Hf₀.₅Zr₀.₅O₂:Gd (Pca2₁, 12.5% cation-site substitution, 3.12% of O sites vacant for charge balance), (001) film at -2% biaxial strain, one quasi-random Hf14Zr14Gd4O62 cell
functional: DFT-PBEsol
remark: not checked against measurements
direction-averaged clamped-strain static permittivity: 24.3
static dielectric constant normal to the film at fixed strain: 27.9
average high-frequency dielectric constant ε∞: 5.19
static dielectric tensor component ε11 at fixed strain, with 1 along the long axis a: 20.9
static dielectric constant along b at fixed strain: 24.1
εc at fixed strain (static, polar axis): 27.9

aluminum- and titanium-doped Pca2_1 HfO₂ with the two dopants on 6.25% and 3.12% of the cation sites respectively and 1.56% of the O sites vacant for charge compensation, stress-free, one quasi-random Hf29Al2TiO63 cell
functional: DFT (r2SCAN)
direction-averaged clamped-strain static permittivity: 25.0
static dielectric tensor component ε11 at fixed strain, with 1 along the long axis a: 19.5
static dielectric constant along b at fixed strain: 25.9
εc at fixed strain (static, polar axis): 29.7

o-ZrO₂ (Pca2₁, polar) with 1.56% of O sites vacant and uncompensated, stress-free, Zr32O63 cell
functional: hybrid DFT (HSE06)
remark: not checked against measurements
direction-averaged clamped-strain static permittivity: 24.7
average high-frequency dielectric constant ε∞: 4.87
static dielectric tensor component ε11 at fixed strain, with 1 along the long axis a: 21.1
static dielectric constant along b at fixed strain: 26.6
εc at fixed strain (static, polar axis): 26.5

(Gd, Nb)-codoped t-ZrO₂ (P42/nmc) with dopants on 6.25% and 6.25% of cation sites, respectively, stress-free, one quasi-random Zr28Gd2Nb2O64 cell
functional: DFT (LDA)
remark: the same calculation in r2SCAN+rVV10 missed its lab check
direction-averaged clamped-strain static permittivity: 38.4
lowest principal static dielectric constant at constant strain: 25.1
intermediate principal value of the clamped static dielectric tensor: 36.3
highest principal static relative permittivity at constant strain: 54.0

rutile TiO2, (101) film at -3% biaxial strain, space group P21/c, the ideal rutile cell's axes, single domain at 0 K and fixed strain
functional: DFT (LDA)
remark: the same calculation in r2SCAN+rVV10 missed its lab check; undoped rutile TiO2 comes out much too soft
mean zero-frequency dielectric permittivity ε(0): 166
zero-frequency dielectric constant for E ⊥ film plane: 245
static relative permittivity along the a axis: 178
static relative permittivity along the b axis: 129
static dielectric tensor component εcc: 191

Lu/Ta co-substituted ZrO₂ (monoclinic, P21/c) with cation fractions of 3.12% and 3.12%, respectively, stress-free, one quasi-random Zr30LuTaO64 cell
functional: hybrid DFT (HSE06)
direction-averaged clamped-strain static permittivity: 19.4
lowest principal static dielectric constant at constant strain: 16.2
intermediate principal value of the clamped static dielectric tensor: 20.1
highest principal static relative permittivity at constant strain: 21.8

monoclinic HfO₂ (P21/c) alloyed with Ce at 12.5% of the metal sites, clamped to the polar phase's (111) plane at +2% biaxial strain, in its own lowest orientation, one quasi-random Hf28Ce4O64 cell
functional: r2SCAN+rVV10
remark: not checked against measurements
direction-averaged clamped-strain static permittivity: 20.7
ε⊥ at constant strain (long axis ≈55°, twofold axis ≈55° to the film normal, normal within the obtuse monoclinic angle): 21.7
average high-frequency dielectric constant ε∞: 5.01
lowest principal static dielectric constant at constant strain: 18.2
intermediate principal value of the clamped static dielectric tensor: 21.3
highest principal static relative permittivity at constant strain: 22.6

perovskite SrTiO₃ with 1 Sr replaced by La and 1 Ti by Al in a supercell of 4 formula units, lowest arrangement found, (001) film at +3% biaxial strain, space group P1, pseudocubic axes a ≤ b, single domain at 0 K and fixed strain
functional: DFT (LDA)
remark: the same calculation in r2SCAN+rVV10 missed its lab check; for one orientation of the dopants; the cell is polar, so this may be a frozen ferroelectric's response; omits the quantum motion that keeps real SrTiO3 non-polar
mean zero-frequency dielectric permittivity ε(0): 83.0
zero-frequency dielectric constant for E ⊥ film plane: 43.6
static relative permittivity along the a axis: 90.1
static relative permittivity along the b axis: 115
static dielectric tensor component εcc: 43.6

(Ba, Nb)-codoped t-HfO₂ (P42/nmc) with dopants on 3.12% and 6.25% of cation sites, respectively, stress-free, one quasi-random Hf29Nb2BaO64 cell
functional: r2SCAN+rVV10
remark: this method missed its lab check; the tetragonal cell is distorted, and is tetragonal only on average
direction-averaged clamped-strain static permittivity: 30.3
lowest principal static dielectric constant at constant strain: 22.5
intermediate principal value of the clamped static dielectric tensor: 31.6
highest principal static relative permittivity at constant strain: 36.8

ZrO₂:Al (Pca2₁, 18.8% cation-site substitution, 4.69% of O sites vacant for charge balance), stress-free, one quasi-random Zr26Al6O61 cell
functional: hybrid DFT (HSE06)
remark: the polar phase is strongly distorted
direction-averaged clamped-strain static permittivity: 26.1
static dielectric tensor component ε11 at fixed strain, with 1 along the long axis a: 19.6
static dielectric constant along b at fixed strain: 27.0
εc at fixed strain (static, polar axis): 31.8

ZrO₂ in the tetragonal P42/nmc structure with Y replacing 12.5% of the cations and F replacing 6.25% of the anions, stress-free, one quasi-random Zr28Y4O60F4 cell
functional: DFT (LDA)
remark: the same calculation in r2SCAN+rVV10 missed its lab check
direction-averaged clamped-strain static permittivity: 39.3
lowest principal static dielectric constant at constant strain: 22.2
intermediate principal value of the clamped static dielectric tensor: 45.3
highest principal static relative permittivity at constant strain: 50.4

monoclinic Hf₀.₅Zr₀.₅O₂ (P21/c) alloyed with Ti at 6.25% of the metal sites, clamped to the polar phase's (111) plane at +3% biaxial strain, in its own lowest orientation, one quasi-random Hf15Zr15Ti2O64 cell
functional: DFT (LDA)
remark: not checked against measurements
direction-averaged clamped-strain static permittivity: 21.2
ε⊥ at constant strain (long axis ≈55°, twofold axis ≈55° to the film normal, normal within the obtuse monoclinic angle): 21.4
average high-frequency dielectric constant ε∞: 5.42
lowest principal static dielectric constant at constant strain: 16.7
intermediate principal value of the clamped static dielectric tensor: 22.4
highest principal static relative permittivity at constant strain: 24.3